DFT results

DFT (r2SCAN) gives the (100) surface of BaCoNiP2 [I-4m2] (3.8 Å film) a work function of 4.45 eV.

WC gives the (10-11) surface of Sr4In2Ga [R-3m] (14.3 Å film) a work function of 2.80 eV.